MnFeCo3Pd3 (C2/m, #12) by r2SCAN -> density of states within about 0.4 eV of the Fermi level 0.582 states/eV per atom, spin polarisation near the Fermi level -55.74 %, largest spin moment on one atom 3.954 μB
Y4SnPTe2 (P2/m, #10), Se substituting for Te (Se_Te) (site 1 of 2), substitution level 1/8 by PBEsol -> substitution energy -0.5 eV
Y2CN2O2 (11-20) (P-3m1, #164), t_film = 7.4 Å by HSE12 (remark: doubtful: it includes the strain energy of another functional's geometry) -> surface energy 1.0 J/m²
CaAg2SiSe4 (100) (I222, #23), t_film = 10.6 Å by r2SCAN -> ionization potential 5.4 eV
CrAuSe4 (P2/m), Nb substituting for Cr, 1 in 4 by r2SCAN (remark: doubtful) -> substitution energy 0.2 eV
SrH2S2 (P-3m1, #164), neutral Sr vacancy defect (v_Sr), 45 atoms/cell by optB88-vdW (remark: doubtful: the moment doesn't fit the electron count, so bands are partly filled on this k-mesh) -> net spin moment of the cell 1.681 μB, largest spin moment on one atom 0.167 μB
TaRh (Pmma, #51) by r2SCAN+SOC -> density of states within about 0.4 eV of the Fermi level 0.787 states/eV per atom
PbSn2HgTe4 (P2/m, #10), In substituting for Sn (In_Sn) (site 2 of 2), dopant: In, 12.5% by PBEsol -> density of states within about 0.4 eV of the Fermi level 0.374 states/eV per atom
UNiGa5 (P4/mmm, #123), neutral antisite Ni on the Ga sublattice (Ni_Ga) (12-fold site), 28 atoms/cell by r2SCAN (remark: not the ground state) -> density of states within about 0.4 eV of the Fermi level 0.535 states/eV per atom, spin polarisation near the Fermi level 23.42 %, largest spin moment on one atom 2.115 μB
Rb4IrO4 (C2/m, #12) by LDA -> calculated gap between filled and empty levels 0.188 eV
Ge6As4SbP (Cm, #8) by HSEsol -> calculated band gap 0.8 eV
Pd3Se8 (R-3), Ni substituting for Pd, 1 in 9 by r2SCAN -> density of states within about 0.4 eV of the Fermi level 0.553 states/eV per atom
WMo3Se8 (Imm2, #44), neutral antisite W on the Mo sublattice (W_Mo) (site 2 of 2), 24-atom host supercell, chemical potentials taken from the elemental phases by BEEF-vdW (remark: doubtful: it includes the strain energy of another functional's geometry) -> defect formation energy 0.4 eV
Zn2WO4 (C2/c, #15), S substituting for O (S_O) (3-fold site), substitution level 1/16 by PBEsol -> substitution energy 3.2 eV
YScAl2N4 (R3m), (11-20) surface, 7.8 Å film by HISS -> ionization potential 4.4 eV
Zn8S4Se3Te (Pmm2), neutral Zn vacancy (site 5 of 5), 32-atom cell by r2SCAN -> mean outward shift of the defect site's first shell of neighbours -0.021 Å, largest shift of a host atom 0.093 Å